Simulation summary

At the WC level, LiCu (P4/mmm) (remark: doubtful: it includes the strain energy of another functional's geometry) shows an energy of mixing from Li and Cu in the Fm-3m structure of 20.74 meV/atom.